Computed values

otherwise H-terminated Si(110), reaction SiH3CH3(g) → SiH2CH3* + H* (dissociative adsorption) at two top atoms that surface each other across a trough (bare Si and bare Si), in-plane supercell area 1.25 nm² by transition-state theory on RPBE//r²SCAN+rVV10 (remark: r2SCAN+rVV10 missed its lab check on barriers) -> log10 of the rate of crossing the barrier in s⁻¹ (from the gas at 1 Torr, per free site, 400 °C) -0.8, log10 of the rate of crossing the barrier in s⁻¹ (from the gas at 1 Torr, per free site, 600 °C) -0.2, log10 of the rate of crossing the barrier in s⁻¹ (from the gas at 1 Torr, per free site, 800 °C) 0.2, log10 of the rate of crossing the barrier in s⁻¹ (from the gas at 1 Torr, per free site, 1000 °C) 0.6